Calculated properties

[r2SCAN+rVV10] clean Ru(0001), reaction Ru(chd)(CO)3 → C9H7O3Ru* + H* (by C-H scission; Ru(chd)(CO)3 = tricarbonyl(1,3-cyclohexadiene)ruthenium) at a full inhibitor layer of butanal (bound by butanal → C4H7O* + ½ H2; 3.8 per nm²), supercell area of 1.57 nm² (remark: not checked against measurements; the inhibitors move aside, over an unknown barrier): TS energy relative to separated reactants = 0.55 eV, ΔE‡ (from the adsorbed state) = 1.30 eV, shift of the transition-state energy by the inhibitor, inhibited less uninhibited surface, each at its best site = 3.53 eV
[HSE06-D3(BJ)//r2SCAN+rVV10] non-crystalline SiO2 with 4.1 surface OH groups per square nanometer, reaction [C4H12NSi]* + Mo(CO)6 → [C4H12NSi]Mo(CO)5* + CO at a full inhibitor layer of bis(dimethylamino)dimethylsilane (bound by SiMe2(NMe2)2 + H* → SiC4H12N* + C2H7N; 2.1 per nm²), less one molecule per cell,, supercell area of 1.45 nm² (remark: not checked against measurements; an unconfirmed saddle; one patch of a glass that a learned potential made; the reference layer relaxed to a lower form; the slab has a lower form): TS energy relative to separated reactants = 1.17 eV, ΔE‡ (from the adsorbed state) = 1.86 eV
[rev-vdW-DF2//r2SCAN+rVV10] clean TiN(100) surface, reaction MoOCl4 → MoOCl3* + Cl* at a full inhibitor layer of pyridine (bound by pyridine → C5H4N* + ½ H2; 4.5 per nm²), supercell area of 1.78 nm² (remark: not checked against measurements; its electronic state is in doubt): TS energy relative to separated reactants = -1.30 eV, shift of the transition-state energy by the inhibitor, inhibited less uninhibited surface, each at its best site = 3.17 eV
[optB88-vdW//r2SCAN+rVV10] Cu2O(100) slab with 5.6 bridge-bonded OH per nm² (native Cu oxide model), reaction O-H* + HfI4 → O-HfI3* + HI, supercell area of 1.43 nm² (remark: r2SCAN+rVV10 missed its lab check on barriers): TS energy relative to separated reactants = -0.67 eV
[rev-vdW-DF2//r2SCAN+rVV10] non-crystalline InGaZnO4 with 6.9 surface OH groups per square nanometer, reaction O-H* + Ru(EtCp)2 → O-Ru(EtCp)* + EtCpH (Ru(EtCp)2 = bis(ethylcyclopentadienyl)ruthenium) at a full inhibitor layer of butanethiol (bound by BuSH + OH* → C4H9S* + H2O; 5.2 per nm²), less one molecule per cell,, supercell area of 1.16 nm² (remark: not checked against measurements; a higher saddle may lie on the way; a lower path may exist; a spectator ligand has slipped on or left its metal; one patch of a glass that a learned potential made; the reference layer relaxed to a lower form; the slab has a lower form): TS energy relative to separated reactants = 3.50 eV, ΔE‡ (from the adsorbed state) = 4.15 eV, shift of the transition-state energy by the inhibitor, inhibited less uninhibited surface, each at its best site = 2.79 eV
[optB88-vdW//r2SCAN+rVV10] non-crystalline HfO2 with 6.7 surface OH groups per square nanometer, reaction O-H* + Mo(C6H6)2 → O-Mo(C6H6)(C6H6·H)*, supercell area of 1.19 nm² (remark: r2SCAN+rVV10 missed its lab check on barriers; a lower path may exist; a structure isn't fully relaxed; one patch of a glass that a learned potential made): TS energy relative to separated reactants = 0.37 eV
[r2SCAN on r2SCAN+rVV10 geometries] amorphous La2Si2O7 network, reaction Si-O + H2O → Si-OH + H-O of one molecule with one Si-O bond, attack at Si with 4 O nearest neighbors, breaking a typical 1.6 Å bond to O, which has 1 Si and 2 La neighbors and bond angles of 124° and 134° with that bond (remark: barely checked against measurements; a learned potential made the glass; other bonds change too; probably about 0.2 eV too low, to judge by coupled cluster on molecules; the search is unsure in glasses with a metal; the highest of 3 saddles; a higher saddle may lie on the way): E(TS) − E(free molecule) − E(empty glass) = 1.21 eV
[r2SCAN+rVV10] hydrogenated amorphous silicon carbonitride (a-SiCN:H, 39 at.% H, Si36N22C28H54 cell), reaction Si-H + CH3OH → Si-OCH3 + H2 of one molecule with one Si-H bond, single site chosen for low TS energy, bond length: 1.49 Å, attacked Si coordination: 1 H + 2 N + 1 C, leaving H coordination: 1 Si (remark: barely checked against measurements; the glass is a bond-switching model; other bonds change too; probably about 0.2 eV too low, to judge by coupled cluster on molecules): E(TS) − E(free molecule) − E(empty glass) = 1.04 eV, reaction barrier measured from the molecule's most stable state beside the bond = 1.63 eV